We ran r²SCAN+rVV10 on the reaction HfCp(NMe2)3 → Hf(C5H5)(NMe2)2* + NMe2* (HfCp(NMe2)3 = (cyclopentadienyl)tris(dimethylamido)hafnium) at a full inhibitor layer of thiophene (bound by thiophene → C4H4S*; 2.5 per nm²) on bare Ru(0001) (1.57 nm² cell) and found that its Bader charge of the reacting Ru atom at the transition state is 0.22 e, its Bader charge of the reacting Hf atom at the transition state is 2.26 e and its Bader charge of the reacting N atom at the transition state is -1.07 e.